Task: estimate the r2SCAN+rVV10 result for hexagonal Zr5Al3C(10-10) on an orthorhombic CaSnO3(001) substrate (remark: this method failed a lab check: work of separation).
Answer: ideal work of separation (W_sep) 3.45 J/m^2

Q: What does r2SCAN+rVV10 give for P63/mmc Nb2GaC(0001) on P-3m1 HfS2(0001) (remark: this method failed a lab check: work of separation)?
A: The ideal work of separation (W_sep) is 2.05 J/m^2.

Q: What does r2SCAN+rVV10 give for P21/c La2SiO5(100) on Pbca HfO2(010)?
A: The ideal work of separation (W_sep) is 1.89 J/m^2, the shortest interatomic distance across the interface is 2.07 Å and the dipole potential step across the interface is -2.62 eV.

Task: estimate the r2SCAN+rVV10 result for cubic VN(100) on an orthorhombic SrHfO3(010) substrate (remark: this method failed a lab check: work of separation).
Answer: ideal work of separation (W_sep) 2.24 J/m^2

Q: What does r2SCAN+rVV10 give for rhombohedral SnSb2Te4(0001) on a cubic Li2Se(111) substrate?
A: The ideal work of separation (W_sep) is 0.31 J/m^2, the shortest interatomic distance across the interface is 3.48 Å and the dipole potential step across the interface is 0.36 eV.

Q: What does r2SCAN+rVV10 give for Fd-3m YIr2(110) on P21/c Ba2TiO4(10-1) (remark: this method failed a lab check: work of separation)?
A: The ideal work of separation (W_sep) is 1.68 J/m^2.

Q: What does r2SCAN+rVV10 give for orthorhombic MoP2(111) on a cubic Mg2Si(111) substrate (remark: this method failed a lab check: work of separation)?
A: The ideal work of separation (W_sep) is 1.43 J/m^2.

Task: estimate the r2SCAN+rVV10 result for tetragonal MgF2(100) on a cubic ScN(100) substrate.
Answer: ideal work of separation (W_sep) 0.69 J/m^2, shortest interatomic distance across the interface 2.16 Å and dipole potential step across the interface 1.07 eV

Q: What does r2SCAN+rVV10 give for tetragonal LaCuOSe(101) on a tetragonal Ca3BN3(110) substrate?
A: The ideal work of separation (W_sep) is 0.97 J/m^2, the shortest interatomic distance across the interface is 1.93 Å and the dipole potential step across the interface is 0.17 eV.

Q: What does r2SCAN+rVV10 give for Pm-3m ScAl3(110) on Pnma Sb2Se3(100) (remark: this method failed a lab check: work of separation)?
A: The ideal work of separation (W_sep) is 1.69 J/m^2.

Q: What does r2SCAN+rVV10 give for Cu3Au-type VIr3(100) on a tetragonal W2B(001) substrate?
A: The ideal work of separation (W_sep) is 6.99 J/m^2, the shortest interatomic distance across the interface is 2.61 Å and the contact potential difference is 0.06 eV.

Q: What does r2SCAN+rVV10 give for rhombohedral PdCoO2(0001) on a cubic SrPd2(111) substrate?
A: The ideal work of separation (W_sep) is 3.43 J/m^2, the shortest interatomic distance across the interface is 2.07 Å and the contact potential difference is 4.99 eV.

Task: estimate the r2SCAN+rVV10 result for marcasite-type NiSb2(110) on a hexagonal MoN(10-10) substrate.
Answer: ideal work of separation (W_sep) 2.21 J/m^2, shortest interatomic distance across the interface 1.94 Å and contact potential difference 0.33 eV

Task: estimate the r2SCAN+rVV10 result for Cc Cu2GeSe3(010) on F-43m AlSb(110).
Answer: ideal work of separation (W_sep) 0.81 J/m^2, shortest interatomic distance across the interface 2.37 Å and dipole potential step across the interface 0.55 eV

Task: estimate the r2SCAN+rVV10 result for oP10-CrB4(100) on a cubic NbRuSb(110) substrate (remark: this method failed a lab check: work of separation).
Answer: ideal work of separation (W_sep) 3.79 J/m^2

Task: estimate the r2SCAN+rVV10 result for cubic BAs(110) on an orthorhombic LaLuO3(100) substrate.
Answer: ideal work of separation (W_sep) 1.78 J/m^2, shortest interatomic distance across the interface 1.44 Å and dipole potential step across the interface 2.43 eV